Computed values

[r²SCAN+rVV10] Ba3SnO(100)/InGaAs2(100) [zincblende (110)]: shortest interatomic distance across the interface = 3.17 angstrom, potential step due to the interface dipole = -1.68 eV
[r²SCAN+rVV10] LaCd(100)/TaON(111): shortest interatomic distance across the interface = 2.34 angstrom, potential step due to the interface dipole = -1.59 eV
[r²SCAN+rVV10] InGaN2(010) [wurtzite (10-10)]/SiO2(001) [P41212]: shortest interatomic distance across the interface = 1.73 angstrom, potential step due to the interface dipole = -2.87 eV
[r²SCAN+rVV10] PtSe2(0001)/ZnSiAs2(110): shortest interatomic distance across the interface = 2.57 angstrom, potential step due to the interface dipole = 0.21 eV
[r²SCAN+rVV10] TiN(100)/ZnAl2O4(100): shortest interatomic distance across the interface = 1.83 angstrom, potential step due to the interface dipole = -2.56 eV
[r²SCAN+rVV10] Imm2 Cu2GeTe3(010) on I-42d MgSiAs2(100): shortest interatomic distance across the interface = 2.29 angstrom, potential step due to the interface dipole = -0.26 eV
[r²SCAN+rVV10] RhSi(110)/tetragonal BaTiO3(110): shortest interatomic distance across the interface = 1.66 angstrom, potential step due to the interface dipole = 1.48 eV
[r²SCAN+rVV10] WC(11-20)/ZnO(11-20): shortest interatomic distance across the interface = 1.99 angstrom, potential step due to the interface dipole = -0.51 eV
[r²SCAN+rVV10] Fe4N(111)/KPrTe2(0001): shortest interatomic distance across the interface = 2.93 angstrom, potential step due to the interface dipole = 3.22 eV
[r²SCAN+rVV10] Al(100)/MgO(100): shortest interatomic distance across the interface = 1.85 angstrom, potential step due to the interface dipole = 1.26 eV
[r²SCAN+rVV10] Pm-3m RuAl(110) on Fddd InOF(101): shortest interatomic distance across the interface = 1.86 angstrom, potential step due to the interface dipole = -0.19 eV
[r²SCAN+rVV10] Pd4S(001)/CaS(100): shortest interatomic distance across the interface = 2.33 angstrom, potential step due to the interface dipole = 1.27 eV
[r²SCAN+rVV10] Nd(0001)/Sr3P2O8(0001): shortest interatomic distance across the interface = 2.57 angstrom, potential step due to the interface dipole = 3.28 eV
[r²SCAN+rVV10] CoSi2(110)/Zn2V2O7(021): shortest interatomic distance across the interface = 1.72 angstrom, potential step due to the interface dipole = -0.74 eV
[r²SCAN+rVV10] I4/mmm HfH2(112) on P43212 Y2Ge2O7(001): shortest interatomic distance across the interface = 1.98 angstrom
[r²SCAN+rVV10] ScRh3(110)/SnSb2Te4(0001): shortest interatomic distance across the interface = 2.55 angstrom, potential step due to the interface dipole = -0.13 eV